{"formula": "Ag3Sc5", "sg": "P4/mmm, No. 123", "xc": "r2SCAN", "incompressibility [GPa]": 76}
{"formula": "SrPdAg4", "sg": "P-6m2", "xc": "r2SCAN", "incompressibility [GPa]": 80}